DFT results

MACE-MPA-0 (machine-learned potential) gives IrRu3O8 [#148] a bulk modulus of 274 GPa.

PET-MAD-S 1.6 (machine-learned potential) predicts that ZrIrAs [P-6m2] has a bulk modulus of 186 GPa.

PET-OMat-S (machine-learned potential) gives SrCa3Au8Al4 [#44] a bulk modulus of 49 GPa.

r2SCAN predicts that Sc6HfZrO2 [#8] has a bulk modulus of 91 GPa.

PET-MAD-S 1.6 (machine-learned potential) predicts that Mg4PtSi2 [R-3m] has a bulk modulus of 65 GPa.

PET-MAD-S 1.6 (machine-learned potential) gives LaPd6Te2 [#107] a bulk modulus of 86 GPa.

r2SCAN predicts that Fe4Co3Ni9 [#166] has a bulk modulus of 210 GPa.

PET-MAD-S 1.6 (machine-learned potential) gives BaCa2Au2 [#36] a bulk modulus of 35 GPa.

PBEsol gives Th2NBiO [#119] a bulk modulus of 101 GPa.

PBEsol predicts that Zr2NbSi2 [#127] has a bulk modulus of 162 GPa.

PET-OMat-S+D3(BJ) (machine-learned potential) gives germylpotassium [#11] a bulk modulus of 12 GPa.

PBEsol predicts that TaRhCu3Ni [#160] has a bulk modulus of 230 GPa.